Calculated properties

AlF₃ in amorphous form, ligand transfer F* + Zn(C2H5)2 → C2H5* + ZnF(C2H5), which hands C2H5 to a top Al atom (originally bonded to 5 F), periodic surface cell, 1.39 nm² in area by HSE06-D3(BJ)//r2SCAN+rVV10 (remark: r2SCAN+rVV10 missed its lab check on barriers; a lower path may exist; one site of one small amorphous model; the barrier may be largely the molecule's release from another site; the saddle may be that of another motion) -> barrier height measured from the adsorbed state 1.04 eV, E_TS relative to the separated reactants 0.06 eV, backward barrier from the adsorbed product state 0.05 eV
HfSiO4 (I41/amd), Al on Si's site next to La on Hf's site, charge -1, spin 1/2, about C1 symmetry, nucleus: Hf with 8 O at 2.05 to 2.30 Å, 2.05 Å from the atom with the most spin by DD-PBE0 on HSE06 geometries -> Voronoi spin population of the atom -0.013 electrons
clean cobalt (0001) surface, ordered monolayer of the alkyne C8H6 (R-C≡CH → RCC* + ½ H2, R = phenyl), molecular coverage 4.76 nm⁻², 2 per periodic cell by rev-vdW-DF2 -> ⟨N_bonds⟩ (molecule–surface) 6 per molecule, mean C_ads–Co_surf bond length 2.00 Å
monoclinic HfO₂ (P2₁/c, no. 14), strontium-vacancy pair (Sr_{Hf}–Vac_{O}), on O bonded to 3 Hf at 2.08 Å on average, magnetization 1 μB per cell at charge +1 and 0 μB per cell at charge 0 by DD-r2SCAN (remark: one charge is never the lowest (negative U); the host itself traps this carrier about as well) -> (1+/0) donor level above the valence band 0.96 eV, (1+/0) donor level below the conduction band 5.62 eV
outward migration of atomic phosphorus at the silicon-terminated (011) surface of PtSi, cell axes with b < a < c, 1.3 P/nm², from the most stable site within the top 2.37 Å out to the most stable site on the surface by RPBE + harmonic transition-state theory on rescaled rev-vdW-DF2 geometries and vibrations (remark: not checked against measurements; metastable, as a structure with a displaced host atom lies over 1 eV lower; the saddle leads to a state with a displaced host atom) -> log10 k (k in s⁻¹) at 200 °C 9.9, log10 k (k in s⁻¹) at 300 °C 10.4, log10 k (k in s⁻¹) at 400 °C 10.8
borophosphosilicate glass with three B and two P to 14 Si (modelled as Si28B6P4O75), reaction B-O + CH3OH → B-OCH3 + H-O of one molecule with one B-O bond, at one 1.35 Å bond picked for a low product, with the attacked B bonded to 3 O, and the leaving O to 1 B and 1 Si at an angle of 155° to the bond by rev-vdW-DF2 on r2SCAN+rVV10 geometries (remark: barely checked against measurements; the glass is a bond-switching model; probably about 0.2 eV too low, to judge by coupled cluster on molecules; a higher saddle may lie on the way) -> transition state energy E_TS (referenced to the free gas and pristine glass) 0.85 eV, activation barrier ΔE‡ referenced to the molecule's most stable precursor state at the bond 1.43 eV
amorphous In-Ga-Zn oxide (In:Ga:Zn = 3:1:1), O atom (bonded to 3 In and 1 Ga; 3.16 Å from the defect) at an O vacancy (charge 0; the missing O was bonded to 2 In and 2 Zn; nearest metals Zn at 1.4 Å, Zn at 1.5 Å, In at 2.4 Å, In at 2.6 Å and Zn at 3.6 Å) by r2SCAN (remark: such values missed their lab check; a learned potential made the glass) -> ¹⁷O quadrupolar coupling constant C_Q 4.17 MHz, electric field gradient asymmetry parameter 0.47
Rh (Fm-3m), randomly placed In atoms on Rh sites, 12.0 per 100 lattice sites, atoms at rest, averaged over directions by LDA + Kubo-Greenwood on PBEsol geometries -> ρ_res 41.8 uOhm cm, ρ_res/c (c = defect concentration) 3.5 μΩ cm per % of sites